| Compound | Symmetry | System | Theory | Remark | Core-level P 2p binding-energy shift (relative to the perfect crystal) [eV] |
|---|---|---|---|---|---|
| zinc-blende InP | F-43m | Mg on In's site next to Si on In's site, charge 0, atom: P with 1 Si at 2.27 Å, 1 Mg at 2.58 Å and 2 In at 2.60 Å, 2.3 Å from the defect | HSE06 ΔSCF on r2SCAN geometries | such values missed their lab check, which had only other elements; one k-point can split like atoms by about 0.3 eV | 0.14 |
| zinc-blende GaP | F-43m | Zn on Ga's site next to interstitial H, charge 0, atom: P with 1 Zn at 2.29 Å and 3 Ga at 2.34 to 2.35 Å, 2.3 Å from the defect | HSE06 ΔSCF on r2SCAN geometries | such values missed their lab check, which had only other elements; one k-point can split like atoms by about 0.3 eV | -0.23 |